formula	symmetry	functional	result
BaSr₂Pt	Cmcm, no. 63	r2SCAN+rVV10	CIE 1976 lightness 78; a* value -3; color parameter b* 17; CIELAB chroma C* 17
CoPt6Ge	Fmmm	DFT-r2SCAN	theoretical E_g^SOC 0.00 eV